Simulation summary

When W2S3Se (space group R3m) (-2.4% biaxial strain in the (0001) plane) is calculated with DD-r²SCANH+SOC, the calculated E_g^dir is 2.281 eV.

We ran rSCAN on MgLiCuGeSTe3 (space group P1, no. 1) and found that its conduction-band effective mass is 0.40 m_e.